First-principles data

Within DFT (PBEsol), the (10-10) surface of GaLaPd [P-62m] (12.4 Å film) is found to have a surface energy of 1.23 J/m².

Within DFT (r2SCAN), the (11-20) surface of Al2Co3Cu [P3m1] (6.5 Å film) (remark: doubtful) is found to have a surface energy of 1.76 J/m².

Within DFT (PBEsol), the (10-10) surface of FePt5 [P-62m] (4.1 Å film) is found to have a surface energy of 2.43 J/m².

The (110) surface of CrB-type YGe [Cmcm] (7.9 Å film) was studied in mBEEF (remark: doubtful: it includes the strain energy of another functional's geometry), where its surface energy equals 1.54 J/m².

Within DFT (PBEsol), the (11-20) surface of Ba2NiP [R3m] (4.1 Å film) is found to have a surface energy of 0.56 J/m².

Within DFT (r2SCAN), the (10-10) surface of Au2Cu [P-62m] (6.5 Å film) is found to have a surface energy of 1.13 J/m².

Within hybrid DFT (HSE06), the (100) surface of Pd2Si2Sr [I4/mmm] (4.3 Å film) (remark: doubtful: it includes the strain energy of another functional's geometry) is found to have a surface energy of 1.00 J/m².

The (100) surface of MnPt2Ta [I4/mmm] (5.8 Å film) was studied in DFT (LDA) (remark: doubtful: it includes the strain energy of another functional's geometry), where its surface energy equals 2.93 J/m².

Within DFT (LDA), the (100) surface of Al2Ga2Mn3 [C2/m] (4.0 Å film) (remark: doubtful: it includes the strain energy of another functional's geometry) is found to have a surface energy of 1.90 J/m².

The (110) surface of Al3RhRu3Ti [P4mm] (8.5 Å film) was studied in hybrid DFT (HSE06) (remark: doubtful: it includes the strain energy of another functional's geometry), where its surface energy equals 2.55 J/m².

The (10-10) surface of Y3Rh2PdIn3 [P-62m] (6.5 Å film) was studied in rev-vdW-DF2 (remark: doubtful: it includes the strain energy of another functional's geometry), where its surface energy equals 1.44 J/m².

The (110) surface of Nb3In [P4/mmm] (4.8 Å film) was studied in DFT (PBEsol), where its surface energy equals 1.88 J/m².

The (110) surface of Au2Y3Zn [P4/mmm] (5.0 Å film) was studied in hybrid DFT (HSE06) (remark: doubtful: it includes the strain energy of another functional's geometry), where its surface energy equals 1.10 J/m².

Within DFT (r2SCAN), the (101) surface of Al2Ru [I4/mmm] (11.7 Å film) is found to have a surface energy of 2.48 J/m².

Within hybrid DFT (HSE06), the (11-20) surface of MgS3SeZn3 [P3m1] (3.9 Å film) is found to have a surface energy of 0.36 J/m².

Within r²SCAN+rVV10, the (010) surface of GeNiV [P2_1/m] (8.1 Å film) is found to have a surface energy of 2.39 J/m².